Calculated properties

Task: estimate the DFT (r2SCAN) result for PbPtLuLi (F$\bar{4}$3m, No. 216).
Answer: colour CIELAB (L*) 76, colour CIELAB (a*) 3, colour CIELAB (b*) -10 and colour CIELAB (C*) 10

Task: estimate the r²SCAN shifted to the HSE06 gap result for CuLiSbO$_4$ (Imma, No. 74).
Answer: onset of direct absorption at 1 per μm 3.41 eV, calculated onset above band gap 0.06 eV, onset of direct absorption at 10 per μm 3.49 eV, direct absorption at 589 nm 0.00 per μm and efficiency of an ideal solar cell 0.5 μm thick by direct absorption 1.6 %

Q: What does r²SCAN+rVV10 give for Rb$_4$P$_2$S$_6$ (P2$_1$/c, No. 14)?
A: The mean electron effective mass is 1.70 electron masses.

Q: What does hybrid DFT (HSE06) give for MoLaRa$_2$O$_6$ (C2/m, No. 12)?
A: The calculated least direct gap is 1.29 eV.

Q: What does r²SCAN+rVV10 shifted to the HSE06 gap give for C$_6$H$_4$CuN$_6$O$_4$ (C2/m, No. 12)?
A: The refractive index at 589 nm (at 24° from a) is 1.67, the refractive index at 589 nm (at 41° from c) is 1.81 and the refractive index at 589 nm (along b) is 1.92.

Q: What does DFT (r2SCAN) give for G-phase Ni$_{16}$Zr$_6$Si$_7$?
A: The plasma frequency is 1.93 eV, the rms Fermi velocity is 1.81 ×10⁵ m/s and the resistivity times mean free path is 26.7 ×10⁻¹⁶ Ω m².

Q: What does r²SCAN+rVV10 give for SrAgBiS3 (P21/m)?
A: The volume is 24.3 Å³ per atom.

Q: What does r²SCAN+rVV10 give for PdCoSe$_4$ (P2/m, No. 10)?
A: The bulk modulus is 68 GPa.

Task: estimate the r²SCAN+rVV10 result for Bi2Ta3Se6 (P63/mcm).
Answer: mean Bader charge (Bi) 0.42 e, mean Bader charge (Ta) 1.51 e and mean Bader charge (Se) -0.89 e

Task: estimate the DFT (r2SCAN) result for In$_3$Ti$_3$Hf (P6$_3$/m, No. 176).
Answer: electrons per atom (filled shells, Hf 5d) 3.2, band centre from the Fermi level (filled shells, Hf 5d) -1.92 eV, electrons per atom (filled shells, Ti 3d) 2.9, band centre from the Fermi level (filled shells, Ti 3d) -1.21 eV, electrons per atom (filled shells, In 5s) 1.1 and band centre from the Fermi level (filled shells, In 5s) -6.18 eV

Task: estimate the DFT (r2SCAN) result for Sn$_4$Zn$_2$Au (R$\bar{3}$m, No. 166).
Answer: interband ε2 (3 eV) 12 and interband ε2 (5 eV) 3.4

Q: What does r²SCAN+rVV10 give for C16H22N2 (P-1)?
A: The electron density of states mass is 4.9 m_e, the effective density of conduction states at 300 K is 2.8e+20 per cm³, the distance to the next conduction band is 0.12 eV, the hole mass is 8.1 m_e, the hole density of states mass is 7.2 m_e and the effective density of valence states at 300 K is 4.9e+20 per cm³.

Q: What does r²SCAN+rVV10 give for NiNbTe$_5$ (Cmcm, No. 63)?
A: The mean Bader basin volume (Ni) is 12.4 Å³, the mean Bader basin volume (Nb) is 14.5 Å³ and the mean Bader basin volume (Te) is 31.9 Å³.

Q: What does r²SCAN+U give for RuCo$_3$La$_4$O$_{12}$ (P$\bar{1}$, No. 2) (remark: Some of its fitted couplings may be false, so none of these values can be relied on)?
A: The mean spins with what they induce (Ru) is 3 μB.

Q: What does r²SCAN+rVV10 give for NaRbPH (P3m1, No. 156)?
A: The mean electron effective mass is 0.32 electron masses.

Q: What does r²SCAN+rVV10 give for AgRbCl$_2$ (Cmcm, No. 63)?
A: The volume is 28.6 Å³ per atom.